Simulation summary

We ran r2SCAN molecular dynamics on one impact of a neutral 8 eV He atom on bare W(100) (incident along the normal, on a line that passes 0.55 Å from W at the top and 1.49 Å from W 1.5 Å below the top, slab at 0 K, at the moment of the greatest force on the projectile) (remark: one trajectory, not a mean) and found that its force acting on the projectile is 31.1 eV/Å, its separation between the projectile and its nearest W neighbour is 1.26 Å, its depth of the incident particle beneath the highest host atom (negative when above) is -1.08 Å and its E_kin of the projectile is 1.11 eV.
When one impact of a neutral 42 eV Ar atom on graphite(0001) (incident along the normal, aimed at a point 0.1 Å from the middle of the widest gap between the top atoms, on a line that passes 1.32 Å from C at the top and 1.36 Å from C at the top, slab at 0 K, at the moment of the greatest force on the projectile) is calculated with r2SCAN molecular dynamics (remark: one trajectory, not a mean), the force acting on the projectile is 34.9 eV/Å, the separation between the projectile and its nearest C neighbour is 1.79 Å and the depth of the incident particle beneath the highest host atom (negative when above) is -0.99 Å.
We ran r2SCAN molecular dynamics on one impact of a neutral 25 eV Ar atom on one-layer-thick 2D MoS2 (incident along the normal, aimed at a point 0.1 Å from the highest Mo atom, on a line that passes 1.77 Å from S at the top and 1.80 Å from S at the top, slab at 0 K, at the moment of the greatest force on the projectile) (remark: one trajectory, not a mean) and found that its force acting on the projectile is 24.3 eV/Å, its separation between the projectile and its nearest Mo neighbour is 1.84 Å, its depth of the incident particle beneath the highest host atom (negative when above) is -0.18 Å and its E_kin of the projectile is 0.59 eV.
When one impact of a neutral 25 eV Ar atom on clean (0001) surface of ruthenium (normal incidence, aimed 0.1 Å from the topmost Ru atom, impact parameters 0.10 Å to top-layer Ru and 1.48 Å to Ru lying 2.0 Å below the top, slab temperature 0 K, at maximum force on the projectile) is calculated with r2SCAN molecular dynamics (remark: one trajectory, not a mean), the force acting on the projectile is 72.7 eV/Å, the separation between the projectile and its nearest Ru neighbour is 1.48 Å, the depth of the incident particle beneath the highest host atom (negative when above) is -1.39 Å and the E_kin of the projectile is 1.62 eV.
We ran r2SCAN molecular dynamics on one impact of a neutral 50 eV Ar atom on bare Si(100)-p(2×2) surface with asymmetric dimers (incident along the normal, aimed at a point 0.1 Å from the middle of the widest gap between the top atoms, on a line that passes 2.00 Å from Si 1.4 Å below the top and 0.10 Å from Si 2.7 Å below the top, slab at 0 K, at the moment of the greatest force on the projectile) (remark: one trajectory, not a mean) and found that its force acting on the projectile is 71.1 eV/Å, its separation between the projectile and its nearest Si neighbour is 1.37 Å and its E_kin of the projectile is 13.54 eV.
When one impact of a neutral 5 eV O atom on bare m-HfO2(-111) surface (incident along the normal, aimed at a point 0.1 Å from the highest Hf atom, on a line that passes 1.69 Å from O at the top and 0.10 Å from Hf 0.9 Å below the top, slab at 0 K, at the moment of the greatest force on the projectile) is calculated with r2SCAN molecular dynamics (remark: one trajectory, not a mean), the force acting on the projectile is 29.4 eV/Å, the separation between the projectile and its nearest Hf neighbour is 1.53 Å and the depth of the incident particle beneath the highest host atom (negative when above) is -0.62 Å.